DFT results

Formula, Symmetry, Theory, avg. NN distance at the Hg site (6 neighbors) [Å]
PbHg₄Te₃Se₂, No. 12, r2SCAN, 3.006
HgSnSTe, No. 12, r2SCAN, 3.030